Calculated properties

| Formula | Symmetry | Case | Functional | Remark | Result |
|---|---|---|---|---|---|
| CsCl-type lithium auride | - | - | MS2 | - | mean density of states in a window of roughly ±0.4 eV centred on E_F 0.237 states/eV per atom |
| VNbTaN3 | P3m1 | - | RPBE | - | mean density of states in a window of roughly ±0.4 eV centred on E_F 0.143 states/eV per atom |
| WSeO6 | P6/mmm | - | DFT-LDA | doubtful | mean density of states in a window of roughly ±0.4 eV centred on E_F 0.220 states/eV per atom |
| V2Mo2S5Se3 | P3m1 | +1.6% uniaxial strain along [1-100], other dimensions held | PBE+D3(BJ) | - | mean density of states in a window of roughly ±0.4 eV centred on E_F 0.269 states/eV per atom; near-E_F spin polarization -19.73 %; largest on-site spin moment 0.792 Bohr magnetons; strain energy 2.533 meV per atom; uniaxial stress σ (positive in tension) 2.915 GPa |
| beta-cupric selenide | - | +1.6% biaxial strain in the (001) plane, other dimensions held | GGA-PBE | - | mean density of states in a window of roughly ±0.4 eV centred on E_F 0.388 states/eV per atom |
| MoRu4NbC6 | P-6m2 | +4.5% uniaxial strain along [0001], other dimensions held | GGA-PBE | - | mean density of states in a window of roughly ±0.4 eV centred on E_F 0.563 states/eV per atom |
| Ti2Si4C5 | R-3m | on the lattice of Zr2Si4C5 | rev-vdW-DF2 | - | mean density of states in a window of roughly ±0.4 eV centred on E_F 0.280 states/eV per atom |
| W4SeTe7 | Pm | +4.5% biaxial strain in the (001) plane | DFT-LDA | - | mean density of states in a window of roughly ±0.4 eV centred on E_F 0.366 states/eV per atom |
| AlB5N3P3 | Amm2 | at 1.5 GPa | PBE+D3(BJ) | doubtful | mean density of states in a window of roughly ±0.4 eV centred on E_F 0.131 states/eV per atom |
| Ni13Y3B2 | P6/mmm | +0.5% biaxial strain in the (0001) plane | GGA-PBE | - | mean density of states in a window of roughly ±0.4 eV centred on E_F 0.789 states/eV per atom; near-E_F spin polarization -14.97 %; largest on-site spin moment 0.228 Bohr magnetons |
| K2Si3C | R32 | - | WC | - | mean density of states in a window of roughly ±0.4 eV centred on E_F 0.523 states/eV per atom |
| Ru3IrO8 | C2/m | -1.5% biaxial strain in the (001) plane | BLYP | - | mean density of states in a window of roughly ±0.4 eV centred on E_F 0.609 states/eV per atom; strain energy 4.594 meV per atom; mean in-plane stress (negative in compression) -4.381 GPa |
| Al2Sc5P7 | C2/m | -1% biaxial strain in the (010) plane | r²SCAN | - | mean density of states in a window of roughly ±0.4 eV centred on E_F 0.111 states/eV per atom; strain energy 2.965 meV per atom; mean in-plane stress (negative in compression) -2.555 GPa |
| Sn2WMoS8 | Pmm2 | - | rev-vdW-DF2 | - | mean density of states in a window of roughly ±0.4 eV centred on E_F 0.378 states/eV per atom |
| Ge2Si5C5 | Cm | - | rVV10 | - | mean density of states in a window of roughly ±0.4 eV centred on E_F 0.140 states/eV per atom |
| HfVTi2O8 | Cmmm | +1.6% uniaxial strain along [100], other dimensions held | GGA-PBEsol | doubtful | mean density of states in a window of roughly ±0.4 eV centred on E_F 0.277 states/eV per atom; near-E_F spin polarization 90.05 % |
| ZrTi9Ge6 | Amm2 | - | vdW-DF-cx | - | mean density of states in a window of roughly ±0.4 eV centred on E_F 0.718 states/eV per atom |
| VTiO4 | P-421m | -1.5% uniaxial strain along [110] | GGA-PBEsol | - | mean density of states in a window of roughly ±0.4 eV centred on E_F 0.384 states/eV per atom; near-E_F spin polarization 82.49 %; largest on-site spin moment 0.787 Bohr magnetons; strain energy 2.636 meV per atom; uniaxial stress σ (positive in tension) -5.759 GPa |
| MoW3Ge2Si6 | C2/m | -3% biaxial strain in the (100) plane, other dimensions held | GGA-PBE | - | mean density of states in a window of roughly ±0.4 eV centred on E_F 0.155 states/eV per atom; strain energy 45.09 meV per atom; mean in-plane stress (negative in compression) -18.26 GPa |
| VTa2MoO8 | Cm | +1% biaxial strain in the (001) plane, other dimensions held | r²SCAN | - | mean density of states in a window of roughly ±0.4 eV centred on E_F 0.199 states/eV per atom; near-E_F spin polarization -2.54 %; largest on-site spin moment 1.665 Bohr magnetons |
| Ti2NbCo8Cu | Pmm2 | -2% biaxial strain in the (001) plane | r²SCAN | - | mean density of states in a window of roughly ±0.4 eV centred on E_F 1.251 states/eV per atom; strain energy 11.56 meV per atom; mean in-plane stress (negative in compression) -7.973 GPa |
| Ti2CaS4 | I41/amd | - | DFT-LDA | - | mean density of states in a window of roughly ±0.4 eV centred on E_F 0.756 states/eV per atom; near-E_F spin polarization 24.02 %; largest on-site spin moment 0.401 Bohr magnetons |
| Hf3Ti2Zr2Si5 | C2 | at 6 GPa | r2SCAN+rVV10 | - | mean density of states in a window of roughly ±0.4 eV centred on E_F 0.606 states/eV per atom |
| GaB5N5Sb | P3m1 | - | r2SCAN+rVV10 | - | mean density of states in a window of roughly ±0.4 eV centred on E_F 0.258 states/eV per atom |